DFT results

compound  space group  case  method  remark  result
α-quartz SiO$_2$  -  fluorine incorporated on the oxygen sublattice neighboring tin incorporated on the silicon sublattice, spin state with total moment 1 μB for defect charge 0 and 0 μB for defect charge -1, metastable form of the defect at charge 0  DD-r²SCAN  it has rearranged away from the named sites; one vibration describes it poorly; such values missed their lab check  dimensionless Huang–Rhys coupling constant S for the defect relaxing in charge state 0 from its charge -1 geometry 61; effective harmonic phonon energy of the q = 0 potential energy curve in the 0/-1 configuration coordinate diagram 19 meV; dimensionless Huang–Rhys coupling constant S for the defect relaxing in charge state -1 from its charge 0 geometry 68; effective harmonic phonon energy of the q = -1 potential energy curve in the 0/-1 configuration coordinate diagram 21 meV; emission FWHM at 0 K for electron capture in charge state 0 0.58 eV; luminescence band width at 0 K for capture of a hole by the defect with charge -1 0.55 eV
4H-SiC  P63mc  Al on C's site, on the quasi-cubic site of C, net spin 1 μB at charge +4 and 2 μB at charge +3  HISS  it has rearranged away from the named sites; the spin is unsure; one vibration describes it poorly; an unsure charge correction; such values missed their lab check  dimensionless Huang–Rhys coupling constant S for the defect relaxing in charge state +4 from its charge +3 geometry 29; effective harmonic phonon energy of the q = +4 potential energy curve in the +4/+3 configuration coordinate diagram 34 meV; dimensionless Huang–Rhys coupling constant S for the defect relaxing in charge state +3 from its charge +4 geometry 31; effective harmonic phonon energy of the q = +3 potential energy curve in the +4/+3 configuration coordinate diagram 33 meV; emission FWHM at 0 K for electron capture in charge state +4 0.26 eV
bixbyite In$_2$O$_3$  -  hydrogen in an interstitial position neighboring interstitial oxygen, spin state with total moment 0 μB for defect charge +1 and 1 μB for defect charge 0, metastable form of the defect at charge +1  DD-r²SCAN  a lower electronic state was found; one charge is never the lowest (negative U); one vibration describes it poorly; from an extrapolated curve; such values missed their lab check  dimensionless Huang–Rhys coupling constant S for the defect relaxing in charge state 0 from its charge +1 geometry 130
beta-Si$_3$N$_4$  -  carbon incorporated on the silicon sublattice, net spin moment: 0 μB for charge -2, 1 μB for charge -3  HSE06 hybrid DFT  one charge is never the lowest (negative U); one vibration describes it poorly; from an extrapolated curve; such values missed their lab check  dimensionless Huang–Rhys coupling constant S for the defect relaxing in charge state -3 from its charge -2 geometry 51
baddeleyite-type HfO$_2$  -  nitrogen incorporated on the oxygen sublattice neighboring tantalum incorporated on the hafnium sublattice, at the O site with 3 Hf neighbors (average distance 2.08 Å), spin moment 0 μB in the +2 charge state and 1 μB in the +1 charge state  HSE06 hybrid DFT  one charge is never the lowest (negative U); a lower electronic state was found; one vibration describes it poorly; such values missed their lab check  dimensionless Huang–Rhys coupling constant S for the defect relaxing in charge state +2 from its charge +1 geometry 31; effective harmonic phonon energy of the q = +2 potential energy curve in the +2/+1 configuration coordinate diagram 69 meV; dimensionless Huang–Rhys coupling constant S for the defect relaxing in charge state +1 from its charge +2 geometry 92; effective harmonic phonon energy of the q = +1 potential energy curve in the +2/+1 configuration coordinate diagram 38 meV